Simulation summary

compound & symmetry & system & functional & result \\
\hline
wurtzite BP & - & (10$\bar{1}$0) face, 5.5 Å slab & PBEsol & electron affinity 4.59 eV \\
Ti$_2$TaNiPd$_2$Ge$_3$ & Amm2, no. 38 & - & PET-OMat-S (machine-learned potential) & volume 15.3 Å³ per atom \\